Calculated properties

Compound; Symmetry; Case; Theory; Quadrupole coupling eQVzz/h of ⁶⁹Ga [MHz]; Field-gradient asymmetry η; Net spin on the atom (in its Voronoi cell) [electrons]; Net s spin on the atom (in its PAW sphere) [electrons]; Net p spin on the atom (in its PAW sphere) [electrons]; Net d spin on the atom (in its PAW sphere) [electrons]
wurtzite gallium nitride; #186; K-for-Ga substitution, charge 0, spin 1, about Cs symmetry, nucleus: Ga with 4 N at 1.93 to 1.94 Å, 1.94 Å from the atom with the most spin, mean of 2 alike; HSE; 18.0; 0.36; -0.007; -0.005; -0.013; 0.008